First-principles data

ordered Hf0.5Zr0.5 (11-20) [P-6m2] (7.9 Å film) was studied in AM05 (remark: doubtful), where its electronic density of states near the Fermi level (within about 0.2 eV) equals 0.908 states/eV per atom. α-gallium germanium telluride was studied in PBE+D3(BJ), where its cell volume per atom equals 27.6 A^3/atom. Within r2SCAN+rVV10, neutral Ge_i in Si4C3Ge [Amm2] (48-atom cell, from the pure elements) (remark: doubtful: it includes the strain energy of another functional's geometry) is found to have a defect formation enthalpy ΔH_f of 4.83 eV. Within revPBE, Nb_Mo in 2H-molybdenum diselenide (under +3% of biaxial strain in the (0001) plane, 25% Nb) (remark: doubtful) is found to have a total magnetic moment per cell of 0.198 Bohr magnetons and a maximum spin magnetic moment on a single atom of 0.115 Bohr magnetons. Within PBEsol, Hg_Bi (site 2 of 2) in NiBi2TiS6 [R3] (1 in 8) (remark: not the ground state) is found to have a lattice parameter a of 6.529 angstrom, a lattice constant c of 16.19 angstrom, a ⟨d_NN⟩ (dopant site, 6-fold coordination) of 2.878 angstrom and a relative change in volume per atom of -2.052 %. Within PBEsol, Ba2SrHf2TiO9 [Cmmm] is found to have a cell volume per atom of 13.5 A^3/atom. Within r2SCAN, the (010) surface of In2GaAsP2 [Cc] (18.5 Å film) is found to have an average nearest-neighbor distance of 2.439 angstrom, a film thickness measured between the outermost atomic centers of 17.03 angstrom and a shortest nearest-neighbor distance of 2.318 angstrom. Neutral V_Ge in ordered Ge0.5Si0.5O2 [Cmmm] (24-atom cell) was studied in LDA, where its total magnetic moment per cell equals 0.056 Bohr magnetons and its maximum spin magnetic moment on a single atom equals 0.011 Bohr magnetons. Within PBE, PtPdSi2 [Pmc2_1] is found to have a cell volume per atom of 15.2 A^3/atom. The (100) surface of Sr2TiNbO6 [I4/m] (5.6 Å film) was studied in PBE, where its theoretical band gap equals 0.00 eV. Within rSCAN, P_S (8-fold site) in KCu4S3 [P4/mmm] (1 in 12) (remark: doubtful: it includes the strain energy of another functional's geometry) is found to have an energy of substitution of 0.04 eV. Ge substituting for As in CuAu-I ordered InGaAs2 [P-4m2] (12.5% Ge) was studied in PBE, where its theoretical highest occupied to lowest unoccupied eigenvalue gap equals 0.000 eV. A neutral O vacancy (site 2 of 2) in BaSr2Ti3O9 [P-3m1] (30-atom cell) was studied in PBEsol, where its average nearest-neighbor outward relaxation at the defect site equals 0.165 angstrom and its maximum host-atom displacement Δr_max equals 0.167 angstrom. Within revPBE, Sc4AlGaN6 [Cm] is found to have a cell volume per atom of 12.9 A^3/atom. The (11-20) surface of HfZrN2 [P-6m2] (9.4 Å film) was studied in PBEsol, where its average nearest-neighbor distance equals 2.169 angstrom, its film thickness measured between the outermost atomic centers equals 7.857 angstrom and its shortest nearest-neighbor distance equals 2.067 angstrom. Within PET-OMAD-S (machine-learned potential), YNbV5Sn6 [Cmm2] is found to have a Hill-averaged shear modulus G_H of 80.55 GPa, an E_VRH of 198.5 GPa, a maximum zone-centre vibrational frequency of the computational cell of 293.4 1/cm, an alloy formation enthalpy from the P6/mmm parent compounds YNb6Sn6 and YV6Sn6 of 9.728 meV atom⁻¹, a Poisson's ratio (Hill) of 0.232 and a polycrystalline P-wave velocity of 5.389 km/s. A neutral Hf interstitial in Pb2HfTiO6 [P4mm] (30-atom cell) was studied in HSE06, where its theoretical highest occupied to lowest unoccupied eigenvalue gap equals 0.924 eV. Within HSE06@PBE, a sheet of Ge2NI [Pmn21] (1 layer) is found to have an ionization potential (IP) of 5.44 eV. Neutral V_Fe (6-fold site) in Mo3Fe3N [Fd-3m] (28-atom cell, from the pure elements) was studied in r2SCAN+rVV10 (remark: not the ground state; doubtful: it includes the strain energy of another functional's geometry), where its defect formation enthalpy ΔH_f equals 0.55 eV. The (110) surface of fluorite-type PtGa2 [Fm-3m] (6.3 Å film) was studied in PBEsol, where its surface energy γ equals 1.21 J/m2. Within BLYP, a neutral Li-on-Nb antisite in LiGeNbO5 [Pnma] (32-atom cell, from the pure elements) (remark: doubtful: it includes the strain energy of another functional's geometry) is found to have a defect formation enthalpy ΔH_f of 11.40 eV. Within HSE06, neutral V_O (site 2 of 2) in silica [P2_13] (24-atom cell) is found to have a theoretical maximum bandgap in the neighbourhood of the Fermi energy of 7.179 eV and a theoretical highest occupied to lowest unoccupied eigenvalue gap of 7.179 eV. In experiments on undoped SiO2 (phase not stated), the band gap is 8.8 eV (approximate value). Within PET-OMat-S (machine-learned potential), the (010) surface of CoAgSn2 [Pmn21] (20.7 Å film) is found to have a surface energy γ of 0.51 J/m2. Na2Mn2AsSb [P4mm] was studied in PBEsol, where its theoretical maximum bandgap in the neighbourhood of the Fermi energy equals 0.216 eV and its theoretical highest occupied to lowest unoccupied eigenvalue gap equals 0.216 eV. The (100) surface of SrZnNF [P4/nmm] (5.5 Å film) was studied in PBEsol, where its ionization potential (IP) equals 3.55 eV. Within PET-OMAD-S (machine-learned potential), rock-salt lutetium monosulfide (110) [Fm-3m] (11.3 Å film) is found to have a surface energy γ of 0.74 J/m2. YLuN2 (110) [P4/mmm] (9.5 Å film) was studied in PBE, where its work function φ equals 2.74 eV. C substituting for N (site 1 of 6) in Ga2AlN3 [P3m1] (16.7% C) was studied in PBEsol, where its lattice parameter a equals 3.153 angstrom, its lattice constant c equals 15.73 angstrom, its ⟨d_NN⟩ (dopant site, 4-fold coordination) equals 2.012 angstrom and its relative change in volume per atom equals 1.964 %. Within PET-OMat-S (machine-learned potential), Ni3In2Sb2 [C2/m] is found to have a Hill-averaged shear modulus G_H of 40.66 GPa, an E_VRH of 106.3 GPa, a Poisson's ratio (Hill) of 0.307, a polycrystalline P-wave velocity of 4.159 km/s, a v_t (polycrystal) of 2.194 km/s and a Debye temperature (elastic) of 277.5 K. ordered CoGe0.5Si0.5 (001) [P2_1] (17.8 Å film) was studied in LDA, where its surface energy γ equals 2.38 J/m2. A film, in (100) orientation, of nickel germanide (about 8 Å thick, with Al for the outermost Ge) was studied in r2SCAN, where its work function φ equals 4.24 eV. Within MACE-MPA-0 (machine-learned potential), P substituting for O in OsO2 [P42/mnm] (1 in 16) is found to have an energy of substitution of 2.66 eV.